First-principles data

## zirconium monocarbide (#225), Ru_i migration
r²SCAN results
QTAIM (Bader) net atomic charge of Ru at the saddle point: 0.03 e
local magnetic moment on Ru in the transition state: 0.0 μB
saddle-point relaxation volume: 23.0 Å3
shortest Ru–C separation in the transition-state geometry: 1.94 Å
shortest Ru–Zr separation in the transition-state geometry: 2.15 Å